Calculated properties

DFT-r2SCAN gives Ta2Ni/ZnSe (110) an interfacial energy γ of 1.02 J/m2.
DFT-r2SCAN gives ZrCr2/4H-SiC (0001) an interfacial energy γ of 0.24 J/m2.
DFT-r2SCAN predicts that YGa2/AlGaSb2 (110) has an interfacial energy γ of 0.61 J/m2.
DFT-r2SCAN predicts that C49-TiSi2/AlGaN2 (10-10) has an interfacial energy γ of 1.33 J/m2.
DFT-r2SCAN gives Sc3CoC4/GaN (10-10) an interfacial energy γ of 0.73 J/m2.
DFT-r2SCAN gives Ir/α-Ga2O3 (0001) an interfacial energy γ of 2.57 J/m2.
DFT-r2SCAN gives Ta on AlN(0001) an interfacial energy γ of 1.99 J/m2.
DFT-r2SCAN gives Pb/AlGaN2 (10-10) an interfacial energy γ of 1.74 J/m2.
DFT-r2SCAN predicts that Zr/Ge (100) has an interfacial energy γ of -2.04 J/m2.
DFT-r2SCAN predicts that CaAu5 on GaN(0001) has an interfacial energy γ of 0.80 J/m2.
DFT-r2SCAN gives NbRh3/CdTe (001) an interfacial energy γ of 1.11 J/m2.
DFT-r2SCAN gives TaAl3/InAlP2 (110) an interfacial energy γ of 1.21 J/m2.